Computed values

Q: What does HSE06 hybrid DFT give for vanadium (V, which isn't a vacancy) on Ga's site in GaAlSb2 (space group P-4m2) (an ordered alloy) (remark: this method missed its lab check)?
A: The maximum stable charge state is 0.00 e and the lower end of the stable charge-state range is -1 e.

Task: estimate the r2SCAN+rVV10 on r2SCAN geometries result for one impact of a neutral 25 eV Ar atom on Si(111), with one H on each top Si atom, after 5.2 exchanges per nm² of H for Cl (incident along the normal, on a line that passes 1.16 Å from Cl 2.0 Å above the top and 1.16 Å from Si 0.1 Å below the top, slab at 0 K) (remark: not checked against measurements; one trajectory, not a mean).
Answer: net energy change of the relaxed slab plus any departed species at rest, relative to the pristine slab and the free projectile 4.23 eV

Q: What does PBEsol ΔSCF on r2SCAN+rVV10 geometries give for a C atom (in C11H19O2; bonded to H and 2 C) of reacted 2,2,6,6-tetramethyl-3,5-heptanedione (enol) (split into C11H19O2 (on Hf) and H (on O)) on hydroxylated m-HfO₂(-111) slab with 2.3 singly coordinated and 2.3 bridge-bonded OH groups per nm² of surface (coverage = 0.57/nm2) (remark: not checked against measurements; other products may be lower)?
A: The core-level C 1s binding-energy shift (relative to C bonded to H and 2 C in gaseous Hthd) is -0.47 eV.

Task: estimate the RPBE on r2SCAN geometries result for one impact of a neutral 50 eV Ar atom on bare TiN(100) (incident at 75° from the normal, on a line that passes 1.24 Å from N at the top and 1.97 Å from Ti 0.2 Å below the top, slab at 0 K, at the moment of the greatest force on the projectile) (remark: not checked against measurements; one trajectory, not a mean).
Answer: P.E. w.r.t. the resting slab and a non-interacting projectile 5.50 eV

Task: estimate the r2SCAN+rVV10 result for the reaction Ge-Ge + CH3OH → Ge-OCH3 + H-Ge of one molecule with one Ge-Ge bond in GeSe in the amorphous state (at one 2.55 Å bond selected for low transition-state energy, attacked Ge coordinated by 1 Se and 3 Ge, leaving Ge by 3 Se and 1 Ge, its other bonds at 110°, 110° and 127° to the breaking bond) (remark: this method missed its lab check on reaction energies; a learned potential made the glass; other bonds change too).
Answer: energy change on reaction, starting from the free gas and the gas-free glass (negative when favoured) 0.86 eV

Task: estimate the r2SCAN meta-GGA result for an O atom (bonded to 3 In; to 4 In without the defect; 3.29 Å from the defect) at interstitial H (charge +1; as a hydroxyl; nearest metals Zn at 2.6 Å, In at 2.7 Å, In at 3.0 Å, In at 3.0 Å and In at 3.0 Å) in amorphous oxide with a metal composition of In:Ga:Zn = 2:1:1 (remark: not checked against measurements; a learned potential made the glass; includes a lasting rearrangement of the glass; without the cell's charged background, about 0.2 eV higher per unit of positive charge; with the core hole its sign may differ).
Answer: O 1s BE shift (initial state only) vs. mean O BE of the defect-free film 0.36 eV and initial-state O 1s core-level binding energy shift relative to the same atom in the defect-free structure 0.33 eV

Q: What does rev-vdW-DF2 give for the reaction Mo(N(CH3)2)4* → Mo(N(CH3)2)3* + N(CH3)2* on Mo(321) precovered with 5.4 Al per nm² (1.67 nm² cell) (remark: this method missed its lab check on clean surfaces' barriers)?
A: The activation energy from the adsorbed reactant is 0.14 eV and the ETS relative to the gas-phase reactant is -2.62 eV.

Q: What does r2SCAN meta-GGA give for C replacing O complexed with N replacing O in alpha-Al₂O₃ (space group R-3c, No. 167) (lowest-energy configuration for each charge state) (remark: the spin is unsure; the supercell may bias an open shell's anisotropy; not checked against measurements)?
A: The lowest principal value of the elastic dipole tensor for q = +1, EF = E_VBM (positive = expansive) is 3.4 eV, the intermediate principal double-force moment of the defect (elastic dipole, positive = expansive), charge +1, Fermi level at the top of the valence band is 12.5 eV and the maximum eigenvalue of the elastic dipole tensor Pij for q = +1 and EF = E_VBM (positive = expansive) is 18.2 eV.

Q: What does PBEsol ΔSCF on r2SCAN+rVV10 geometries give for a C atom (in C5H13InNO; bonded to 2 H and 2 C) of the adsorbed product of the step O-InMe(dmp)* + H2O → O-In(OH)(dmp)* + CH4 (earlier: InMe2(dmp) binds at O-H and loses Me as CH4; dmp = 3-dimethylaminopropyl) on hydroxylated wurtzite ZnO(0001) (5.6 bridging OH/nm²) (coverage = 0.92/nm2) (remark: its lab check passed, but had no case like this; the slab has an unscreened polarization field; the slab's own field lowers the top's lines by roughly 0.2 eV against the substrate's; the product may have lower forms)?
A: The C 1s binding energy (referenced to the vacuum level of the adsorbate-free surface, calibrated to one measured line) is 288.79 eV.

Task: estimate the r2SCAN+rVV10 result for the reaction CH3* + H* → CH4(g) (recombinative desorption) at two top atoms that face each other across a trough (Ga-CH3 and As-H) on otherwise bare GaAs(110) (1.35 nm² supercell).
Answer: d(C–H) at the TS (bond formed) 1.54 Å, d(Ga–C) at the TS (bond cleaved) 2.17 Å, d(As–H) at the TS (bond cleaved) 1.79 Å and lower limit of the transition-state imaginary frequency 1219 cm^-1

Task: estimate the r2SCAN+rVV10 result for the reaction Sn-O-H* + ZnEt2 → Sn-O-ZnEt* + C2H6 (next cycle's ligand exchange; following O-H* + SnCl4 → O-SnCl3* + HCl and then O-SnCl3* + H2O → O-SnCl2(OH)* + HCl and then O-SnCl2(OH)* + H2O → O-SnCl(OH)2* + HCl and then O-SnCl(OH)2* + H2O → O-Sn(OH)3* + HCl; the grafted Sn is bonded to one O and one OH of the surface) on (101)-oriented alpha-cristobalite SiO₂ with a silanol number of 4.9 OH/nm2 (all single silanols) (cell area 1.63 nm²) (remark: not checked against measurements; the starting surface has a lower form).
Answer: ΔE_ads of the pre-reaction complex (negative when bound) -0.85 eV, reaction energy after byproduct desorption, relative to the separated reactants -1.47 eV, reaction energy from separated reactants to separated products at the most favorable site found -1.55 eV, ΔE_rxn from separated reactants to products still adsorbed on the surface -1.77 eV and desorption energy of the gas-phase product 0.31 eV

Q: What does HSE06 hybrid DFT give for Ba on Ti's site in tetragonal PbTiO3 (space group P4mm)?
A: The distance between Ba and its nearest neighbor O in the 0 charge state is 2.47 Å, the Ba displacement from the ideal lattice site, charge state 0 is 0.75 Å, the distance between Ba and its nearest neighbor O in the -2 charge state is 2.34 Å and the Ba displacement from the ideal lattice site, charge state -2 is 0.32 Å.

Task: estimate the r2SCAN+rVV10 result for a shorted capacitor of polar (Pca21) Hf0.5Zr0.5O2 (001) on Ti-ended TiN(111) and under Nb-ended NbN(111) (8 cation planes thick, ordered alloy, rock-salt TiN and rock-salt NbN strained to fit the film, abrupt single-domain model, polarization counted from cubic fluorite, at the top electrode) (remark: this method missed its lab check; an electrode reconstructed; includes any change in the interface's bonding).
Answer: effective interfacial screening length 0.064 Å

Task: estimate the HSE06 on r2SCAN geometries result for the nearest metal to an H on metal at an O vacancy holding one H (charge -1; with two electrons trapped on metals) in amorphous oxide with a metal composition of In:Ga:Zn = 1:1:2 (remark: such values missed their lab check; a learned potential made the glass; some sites may ionize in a larger cell; some sites include a lasting rearrangement of the glass; most sites are probably less stable than at charge +1).
Answer: site-averaged magnitude of the ⁶⁷Zn NMR quadrupolar coupling C_Q (18 such Zn sites) 21.3 MHz, ⁶⁷Zn NMR quadrupolar coupling magnitude abs(C_Q), lowest of 18 Zn sites 10.8 MHz, unsigned ⁶⁷Zn QCC (C_Q), max. over 18 Zn sites 37.8 MHz and SD (1σ) of abs(C_Q) for ⁶⁷Zn over 18 Zn sites 5.7 MHz

Q: What does r2SCAN+rVV10 give for the 4H-SiC(000-1) surface with every top C atom bearing one H, once 1.0 HCl/nm² have been adsorbed (0.98 nm² supercell) (remark: a rebuilt layer, which a real surface needn't reach; on the hexagonally stacked one of this polytype's two terraces)?
A: The mean net atomic charge (Bader) of added H with 1 C neighbours is -0.05 e and the mean H-C bond length for added hydrogen bonded to 1 C is 1.088 Å.

Task: estimate the DFT (PBEsol) result for a Ruddlesden-Popper Sr₅Ti₄O₁₃ supercell (2 f.u.) in which Ba replaces 1 of the Sr atoms (unstressed, P1 symmetry, parent RP cell axes ordered a ≤ b) (remark: not checked against measurements; functionals disagree on whether it's polar; the cell is polar, so this may be a frozen ferroelectric's response; includes local shifts around the defects).
Answer: ionic polarization P_ion (nominal charges) 4.9 μC/cm²